Simulation summary

Crystal; Symmetry; Case; Functional; Result
TiMoSi3C5; P3m1; +2% biaxial strain in the (0001) plane; PET-OMat-S (machine-learned potential); "energy relative to the unstrained structure 10.10 meV per atom; average in-plane stress (σxx + σyy)/2 (tensile > 0) 7.022 GPa"
ZnAlPSe; R3m; +2.4% biaxial strain parallel to (0001); PET-OMAD-S (machine-learned potential); "energy relative to the unstrained structure 11.39 meV per atom; average in-plane stress (σxx + σyy)/2 (tensile > 0) 3.457 GPa"
gallium telluride Ga2Te5; I4/m; -1.2% [001] uniaxial strain; AM05; "energy relative to the unstrained structure 0.820 meV per atom; σ_uniaxial (tensile > 0) -0.675 GPa"
Al4N3P; Pm; -1.5% biaxial strain parallel to (001); LDA; "energy relative to the unstrained structure 5.189 meV per atom; average in-plane stress (σxx + σyy)/2 (tensile > 0) -4.616 GPa"
SnSiGe2; Pm; +2% [010] uniaxial strain; HSE06; "energy relative to the unstrained structure 3.475 meV per atom; σ_uniaxial (tensile > 0) 2.211 GPa"
yttrium aluminum fluoride YAlF6; Fm-3m; -3% biaxial strain parallel to (001); r2SCAN; "energy relative to the unstrained structure 26.63 meV per atom; average in-plane stress (σxx + σyy)/2 (tensile > 0) -9.767 GPa"
magnesium gallium hafnium oxide MgGa2HfO6; R3; ε = +2.4% along [11-20], all other strain components zero; PBEsol; "energy relative to the unstrained structure 5.787 meV per atom; σ_uniaxial (tensile > 0) 7.210 GPa"
Be2Zn3CdSe2Te4; C2; +2% uniaxial strain along [100], other dimensions held; PBEsol; "energy relative to the unstrained structure 2.430 meV per atom; σ_uniaxial (tensile > 0) 1.552 GPa"
half-Heusler TaFeSb; -; +2.4% biaxial (111) strain at constant perpendicular cell length; r2SCAN; "energy relative to the unstrained structure 24.98 meV per atom; average in-plane stress (σxx + σyy)/2 (tensile > 0) 9.198 GPa"
Cs2O8IBr; I-4m2; +1.5% biaxial strain in the (001) plane; PET-OMat-S+D3(BJ) (machine-learned potential); "energy relative to the unstrained structure 0.855 meV per atom; average in-plane stress (σxx + σyy)/2 (tensile > 0) 0.407 GPa"
tantalum telluride TaTe4; P4/mcc; under +1.12% shear between [110] and [001]; HSE06; "energy relative to the unstrained structure 0.177 meV per atom; τ 0.171 GPa"
Mg4ZnO5; I4/m; +1% biaxial strain in the (100) plane; LDA; "energy relative to the unstrained structure 1.998 meV per atom; average in-plane stress (σxx + σyy)/2 (tensile > 0) 3.419 GPa"
B2NP; P-4m2; -3% biaxial strain parallel to (110); mBEEF; "energy relative to the unstrained structure 30.20 meV per atom; average in-plane stress (σxx + σyy)/2 (tensile > 0) -19.22 GPa"
CsNO3; Pmmn; -1% biaxial strain parallel to (100); r2SCAN; "energy relative to the unstrained structure 0.630 meV per atom; average in-plane stress (σxx + σyy)/2 (tensile > 0) -0.585 GPa"
Al5Sb3As2; Cm; +0.75% biaxial strain parallel to (001); BEEF-vdW; "energy relative to the unstrained structure 0.957 meV per atom; average in-plane stress (σxx + σyy)/2 (tensile > 0) 0.745 GPa"
Sc-Fe-Ru-In compound Sc2FeRuIn2; Amm2; +2.4% [100] uniaxial strain; PBEsol; "energy relative to the unstrained structure 4.969 meV per atom; σ_uniaxial (tensile > 0) 3.816 GPa"